Calculations on monoclinic hafnium disulfide (C2/m, No. 12) with optB88-vdW yield a volume of 22.0 Å³/atom.
Calculations on Y3GaN (Pm-3m) (+1.6% uniaxial strain along [001]) with HSE06 yield a volume of 21.4 Å³/atom.